Simulation summary

[r2SCAN+SOC] monoclinic Al8CaCu2Pt2Sr3 [Cm] (remark: doubtful: it includes the strain energy of another functional's geometry): Sr2PtCuAl4–Ca2PtCuAl4 mixing energy (Amm2 endmembers as reference) = 6.625 meV atom⁻¹